Computed values

crystal; symmetry; system; theory; remark; result
Si(OH)₃–OSi(OH)₃ + H2O (aqueous Si–O cleavage assisted by H₃PO₄, SiO₂ cluster model); -; 3 further explicit waters, etchant at 1 mol/L, associative path; ωB97M-V/C-PCM//B3LYP-D4; this method missed its lab check; "ΔG of the reactant complex vs. separated reactants (25 °C) -0.6 kJ mol⁻¹; ΔG of TS1 for Si-O bond formation at 25 °C with respect to the separate reactants 55.0 kJ mol⁻¹; ΔG of the first intermediate (adduct) vs. separated reactants at 25 °C 53.9 kJ mol⁻¹; free energy of TS3 with respect to the isolated reactants at 25 °C for Si–O bond cleavage with 2 hydrogen transfers 92.1 kJ mol⁻¹; Gibbs free energy of the product complex relative to the separated reactants at 25 °C 17.0 kJ mol⁻¹"
SiF₃(SnH₃) + H₂O → SiF₃(OH) + SnH₄ (in water); -; undissociated molecules at 1 mol/L in pure water, no explicit solvent; r2SCAN-D4/SMD//B3LYP-D4; checked against only a few measurements; free-energy change ΔG from reactants to products at 25 °C -99.1 kJ mol⁻¹
clean Ru(0001); -; N atom (bonded to 3 Ru of the surface) of adsorbed atomic N, coverage 0.99 per nm²; r2SCAN+rVV10; -; "adsorbate–surface N–Ru bond length 1.91 Å; vertical distance above the highest heavy atom of the adsorbate-free surface 1.0 Å"
O interstitial in amorphous In-Zn-O (In:Zn = 1:5); -; at a site where it rests at charge 0 as a peroxide ion, with O bonded to In at 2.16 Å, In at 2.21 Å, and O bonded to Zn at 1.97 Å, Zn at 2.00 Å; HSE06 hybrid DFT; "a learned potential made the glass; not checked against measurements, and a related check on crystals missed; one site in one model"; (2−/0) level relative to the valence band maximum 1.21 eV
free pair of neutral phosphorus and platinum atoms; -; lowest electronic state found, classical scattering by the repulsive part of the potential, P striking Pt at rest, by laboratory energy; scalar-relativistic r2SCAN; not checked against measurements; "nuclear contribution to the stopping cross section at 116 eV 108 eV Å²; nuclear contribution to the stopping cross section at 348 eV 207 eV Å²; nuclear contribution to the stopping cross section at 1159 eV 370 eV Å²; nuclear contribution to the stopping cross section at 3476 eV 566 eV Å²"
free pair of neutral strontium and iodine atoms; -; lowest electronic state found, relative to the separate atoms; scalar-relativistic ωB97M-V; not checked against measurements; "potential energy of interaction with the atoms 1.4 Å apart 63.68 eV; potential energy of interaction with the atoms 1.5 Å apart 45.87 eV; potential energy of interaction with the atoms 1.6 Å apart 32.70 eV; potential energy of interaction with the atoms 1.8 Å apart 15.99 eV; potential energy of interaction with the atoms 2 Å apart 6.705 eV; potential energy of interaction with the atoms 2.2 Å apart 1.627 eV"
amorphous SiBCN containing 8 atomic percent hydrogen (modeled as Si₂₈B₂₄N₅₄C₈H₁₀); -; one Ar atom; rev-vdW-DF2 on r2SCAN+rVV10 geometries; "not checked against measurements; the glass is a bond-switching model; in some cells counted from a lower form of the glass"; 5-cell median of the bottleneck energy on the easiest diffusion path through the glass, relative to the most stable site 1.90 eV
gaseous Rh(C2H4); -; name: (ethylene)rhodium; ωB97X-D3(BJ); -; distance from central Rh to ligand C 2.064 Å
beta-Si3N4; P63/m; C on N's site next to interstitial H, charge 0, Cs symmetry, local vibrational mode: the 2nd highest of 2, a bend or wag of H across its bond to C; r2SCAN meta-GGA; may lie within the host's longitudinal optical band; "proportion of the vibrational mode's kinetic energy localised on the hydrogen of the defect 0.73; proportion of the vibrational mode's kinetic energy localised on the carbon of the defect 0.19; vibration angle of the defect's H atom with respect to the c-axis 90 degrees"
reaction [Ca(H₂O)₉]²⁺ + H₂PO₄⁻ ⇌ [Ca(H₂PO₄)(H₂O)₇]⁺ + 2 H₂O in aqueous solution; -; ligand, in any protonation state: phosphate; r2SCAN-D4/SMD//B3LYP-D4 with no outer waters; "the same calculation in ωB97M-V/SMD missed its lab check; the method's mean absolute error on like measurements is 8.8 log units"; log10 of the stability constant at 25 °C 6.1
periodic (110) heterostructure of rutile-structured TiO₂ and GeO₂; -; 2 and 1 cation planes in turn, stress-free, space group Cmmm, the ideal rutile cell's axes a ≤ b; DFT-LDA; "the same calculation in r2SCAN+rVV10 missed its lab check; undoped rutile TiO2 comes out much too soft"; "frequency of the soft mode polarized along a 90 1/cm; frequency of the soft mode polarized along b 90 1/cm; soft TO mode frequency for E ∥ c 84 1/cm; a-axis soft-mode contribution normalized to the a-axis ionic dielectric constant 0.13; soft-mode fraction of the ionic dielectric constant along b 0.13; relative contribution of the soft mode to the lattice dielectric constant along c 0.57"
Pt in place of one Al atom in the top plane of the Al-terminated θ-CuAl2(001) surface; -; Pt relaxes off the site; rev-vdW-DF2; this method missed its lab check on pure metals; "substitution energy of Pt for Al relative to bulk Pt and bulk Al -1.04 eV; E_segr from a like site at 4.7 Å depth to this site (negative if exothermic) -0.03 eV"
monoclinic HfO2; P21/c; C on O's site next to Sr on Hf's site, charge +4, at a 3-fold site of O, C1 symmetry, atom: the defect's C, with 3 O and 1 Hf as neighbours; r2SCAN meta-GGA; -; "highest local vibrational mode (LVM) frequency with only this atom allowed to move 1304 1/cm; Einstein wavenumber along the intermediate principal axis (all other atoms fixed) 1225 1/cm; single-atom vibrational frequency in the softest direction with all other atoms frozen 754 1/cm"
InGaZnO₄; P2/m; indium-site hafnium (HfIn), Ga and Zn ordered in rows, charge +1, on the In site with 6 O at 2.17 to 2.23 Å, atom: O with 2 Ga at 1.86 to 2.06 Å and 2 Zn at 2.04 Å, 5.0 Å from the defect; PBEsol ΔSCF on r2SCAN geometries; such values missed their lab check; "O 1s core-level shift relative to the same site in the perfect crystal 0.67 eV; O 1s core-level shift with respect to the site-averaged pristine bulk value 0.77 eV"
a-SiO₂ (4.1 OH/nm²); -; reaction butanal → C4H8O* (in which the surface's O-Si bond parts), 1.45 nm² cell; rev-vdW-DF2//r2SCAN+rVV10; "r2SCAN+rVV10 missed its lab check on barriers; one patch of a glass that a learned potential made; the slab has a lower form"; "activation energy from the adsorbed state 1.86 eV; apparent barrier (transition state vs. separated reactants) 0.72 eV"
interstitial-type H defect near the boundary of non-crystalline Al₂O₃ on non-crystalline InGaZn₄O₇; -; 4.4 Å into the amorphous InGaZn4O7 from interface 2, bonded to 1 O at charge +1, bonded to 1 In + 1 Zn at charge -1, Fermi level at the VBM of amorphous InGaZn4O7, against H2 molecules; HISS; "one site in one model; not checked against measurements"; formation energy of the +1 charge state -3.52 eV
gaseous TaCl3(OSiMe3); -; name: trichloro(trimethylsiloxo)tantalum; ωB97M-V//ωB97X-D3(BJ); "not checked against measurements; spin-contaminated"; electron affinity (adiabatic) 1.71 eV
gaseous H2CN; -; name: methaniminyl radical; ωB97X-D3(BJ); -; zero-point energy EZP 0.694 eV
bare silicon (100) with p(2×2) dimer buckling; -; one impact of a neutral 50 eV Ar atom, incident along the normal, aimed at a point 0.1 Å from the highest Si atom, on a line that passes 0.10 Å from Si at the top and 1.82 Å from Si 1.4 Å below the top, slab at 0 K; PBEsol on r2SCAN geometries; "not checked against measurements; a longer run might end differently; one trajectory, not a mean"; reaction energy for initial slab + free projectile → relaxed slab + outgoing species at rest 3.49 eV
first transition structure for hydrolytic scission of the In-Sb bond of In(OH)₂(H₂O)-SbH₂, a molecular model of InSb, in water; -; "3 further explicit waters, in pure water, hydrolysis; at this point: 2 H transfers"; B3LYP-D4/C-PCM; -; "In–Sb distance to the leaving group 2.787 Å; absolute value of the imaginary frequency 778 1/cm"
an isolated pair of neutral Zn and I atoms; -; lowest electronic state found, head-on collision, by centre-of-mass energy; scalar-relativistic CCSD(T); not checked against measurements; "distance of closest approach r0 at E = 1 eV 1.966 Å; distance of closest approach r0 at E = 3 eV 1.846 Å; distance of closest approach r0 at E = 10 eV 1.635 Å; distance of closest approach r0 at E = 30 eV 1.392 Å; distance of closest approach r0 at E = 100 eV 1.115 Å; distance of closest approach r0 at E = 300 eV 0.885 Å"
hydrogen-terminated germanium (111) with one hydrogen atom on every surface atom; -; band of the Ge-H stretch of GeH bonded to three Ge (9 modes per cell), 1.2 nm² cell; r2SCAN+rVV10; -; "avg. bond length (stretching bonds) 1.544 Å; axial component of the bond's Cartesian interatomic force constant 14.9 eV/Å²"
gas-phase reaction Ge(SH)⁺ → Ge + SH⁺; -; -; ωB97M-V//ωB97X-D3(BJ); "not checked against measurements; an atom's spin-orbit lowering may be too small"; ΔE_diss(0 K) 6.43 eV
gas-phase reaction HfI4 + SiH3NHSiH3 → Hf(N(SiH3)2)I3 + HI; -; "second reactant: a molecular model of an imide bridge; surface modeled: silicon nitride"; PBE0-D3(BJ)//ωB97X-D3(BJ); "not checked against measurements; the new group bends back onto the metal, which a surface may not allow"; enthalpy of reaction at 298 K 37.7 kJ mol⁻¹
LiNi₂Si; Fm-3m; r2SCAN structure; LAK + Boltzmann transport with a constant mean free path; not checked against measurements; "orbital MR (B ⊥ I, Bλ = 100 T nm, three-axis average) 0.74 %; orbital MR (B ⊥ I, Bλ = 1000 T nm, three-axis average) 19 %; orbital LMR at B × MFP = 100 T nm (mean of three axes) 0.13 %; orbital LMR at B × MFP = 1000 T nm (mean of three axes) 3.6 %"
vitreous Si₄O₅N₂; -; one Xe atom, at one cell's bottleneck, in a ring of 6 Si, 1 N and 5 O atoms, centred 1.95 Å from the nearest atom of the undisturbed glass, closest contact Xe to O 2.69 Å, at the transition state; r2SCAN+rVV10; a learned potential made the glass; "q_Bader(Xe) 0.06 e; maximum displacement d_max of any glass atom 0.77 Å; strain energy of the glass network 1.81 eV"
surface dissociation step CH₃CH(CH₃)NH* + * → CH₃CH(CH₃)N* + H* on Ni/Si-terminated NiSi(111); -; -; rev-vdW-DF2; not checked against measurements; energy of reaction with all species adsorbed separately -0.30 eV
pristine wurtzite ZnO(10-10); -; "Cl atom (in Cl2Hf; bonded to Hf, and to Zn of the surface; one of 2 alike) of the adsorbed product of the step HfCl3* → HfCl2* + Cl* (earlier: HfCl4 dissociates at its bond to Cl), coverage 0.75 per nm²"; r2SCAN on r2SCAN+rVV10 geometries; the product may have lower forms; "ground-state q_Bader(Cl) -0.65 e; Bader charge on core-ionised Cl, counting the hole's positive charge 0.06 e; number of electrons gained by the adsorbate on core-hole formation from Bader analysis, which overestimates the charge transfer 0.29"
LiAuSn; P6₃/mmc; r2SCAN structure; HSE06 hybrid DFT; -; "ρ₀λ product along a (constant mean free path approximation) 15.6 ×10⁻¹⁶ Ω m²; ρ₀λ product along c (constant mean free path approximation) 10.5 ×10⁻¹⁶ Ω m²; ρλ (constant λ, from direction-averaged σ) 13.4 ×10⁻¹⁶ Ω m²"
the Σ5 (210)[001] symmetric tilt grain boundary in fcc Cu; -; pulled along its normal at 0 K with the lateral lattice held, 30-site bicrystal 3.6 Å across at its narrowest with boundaries 12 Å apart, 450 eV cutoff, strain counted from the clean bicrystal's length, tension positive; DFT (PBEsol); -; "normal stress σ at a strain of 18% 20.2 GPa; normal stress σ at a strain of 21% 21.4 GPa"
AlBrI_ads → AlBr_ads + I_ads on aluminum-terminated Al₃Ta(110); -; -; harmonic transition-state theory on RPBE//rev-vdW-DF2; -; "log10 of the forward rate constant in s⁻¹ at 200 °C 7.1; log10 of the forward rate constant in s⁻¹ at 300 °C 8.0; log10 of the forward rate constant in s⁻¹ at 400 °C 8.7"
the gas-phase dissociative ionization e⁻ + Mo(C2H4)(CO)2 → Mo(CO)2 + C2H4⁺ + 2 e⁻; -; -; ωB97M-V//ωB97X-D3(BJ); "not checked against measurements; a ground state's spin is unsure"; 0 K thermochemical threshold energy 12.10 eV